DFT results

Q: What does r2SCAN give for Pb₂SSe (110) (space group P4/nmm, No. 129) (12.3-Å-thick slab)?
A: The specific surface energy is 0.2 J/m².

Task: estimate the r2SCAN+D3(BJ)-ATM result for an arsenic atom occupying a silicon lattice site (4-fold site) in SrRuSi₃ (space group I4mm, No. 107) (1/27 substitution).
Answer: density of states within about 0.4 eV of the Fermi energy 0.466 states/eV per atom

Task: estimate the r2SCAN result for ZrPd₂O₆ (112̄0) (space group P3̄1m, No. 162) (5.1-Å-thick slab).
Answer: electron affinity (EA) 6.3 eV

Q: What does r2SCAN+rVV10 give for MnGa₂O₄ (010) (space group C2/m, No. 12) (6.0-Å-thick slab) (remark: not the ground state)?
A: The net magnetization is 0.7 Bohr magnetons per atom.

Q: What does sX-LDA give for Pb₃S₂Br₂ (110) (space group C2/m, No. 12) (8.0-Å-thick slab)?
A: The electron affinity (EA) is 3.6 eV.

Q: What does r2SCAN give for La₂AlInSe₄ (space group Pm, No. 6)?
A: The mean atomic volume is 26 Å^3/atom.

Task: estimate the PBEsol result for the (100) surface of ScTiTaO6 (space group P42nm) (7.1 Å film).
Answer: electron affinity (EA) 5.1 eV

Q: What does r2SCAN give for Rh2NiInB (space group P4/mmm)?
A: The calculated E_gap is 0.0 eV.

Q: What does PBEsol give for WPdAu₃ (space group Cm, No. 8)?
A: The ΔEf is 0.2 eV per atom.

Q: What does HSE06 give for KBiSeTe (112̄0) (space group R3m, No. 160) (10.9-Å-thick slab)?
A: The ionization potential is 4.8 eV.

Task: estimate the LDA result for CsInBr₃ (010) (space group P1̄, No. 2) (7.5-Å-thick slab) (remark: doubtful: it includes the strain energy of another functional's geometry).
Answer: specific surface energy 0.1 J/m²

Task: estimate the HSE06 result for SnGeTeS3 (space group P1).
Answer: mean atomic volume 30 Å^3/atom